DFT results

Formula; Space group; Theory; Incompressibility [GPa]
half-Heusler YPdSb; F-43m; DFT-r2SCAN; 96
Tl2Hg3Cd5Te9; Cm; r2SCAN+rVV10; 38